Within DD-PBE0 on HSE06 geometries, a defect pair of substitutional iron on the gallium site and a gallium vacancy in GaN (charge -3, spin 5/2, about C1 symmetry, nucleus: Ga with 4 N at 1.93 to 1.96 Å, 3.18 Å from the atom with the most spin) is found to have a quadrupole coupling eQVzz/h of ⁶⁹Ga of -7.93 MHz and a net spin on the atom (in its Voronoi cell) of 0.009 electrons.

Within PBEsol on HSE06 geometries, a gallium vacancy in β-Ga$_2$O$_3$ (charge -2, spin 1/2, on the Ga site with 4 O at a mean 1.84 Å, about Cs symmetry, nucleus: Ga with 6 O at 1.92 to 2.05 Å, part of the defect, 3.64 Å from the atom with the most spin) (remark: the state is in doubt) is found to have a quadrupole coupling eQVzz/h of ⁶⁹Ga of 15.4 MHz and a net spin on the atom (in its Voronoi cell) of -0.001 electrons.

Within r²SCAN on HSE06 geometries, Li on Zn's site in InGaZnO4 in P2/m (Ga and Zn ordered in rows, charge +1, spin 1, about C1 symmetry, nucleus: Ga with 5 O at 1.87 to 2.13 Å, 1.91 Å from the atom with the most spin) is found to have a quadrupole coupling eQVzz/h of ⁶⁹Ga of -13.0 MHz and a net spin on the atom (in its Voronoi cell) of -0.011 electrons.